{"compound": "CrNbO4", "space_group": "I-4m2", "system": "(100) facet, 7.7 Å thin film", "method": "PBEsol", "largest spin moment on one atom [μB]": 2.281}
{"compound": "ZrTe", "space_group": "P-6m2", "system": "(11-20) surface, 11.4 Å film", "method": "PBE", "density of states within about 0.2 eV of the Fermi level [states/eV per atom]": 0.589}
{"compound": "pyrite-type CdS2", "method": "PBEsol", "lattice constant a [Å]": 6.286, "experiment": "a = 6.303 Å (pyrite)"}
{"compound": "orthorhombic CuS", "space_group": "Cmcm", "system": "(001) facet, 13.7 Å thin film", "method": "PBE", "mean distance to the nearest neighbour [Å]": 2.215, "distance between the film's outermost nuclei [Å]": 10.88, "shortest distance between two atoms [Å]": 2.184}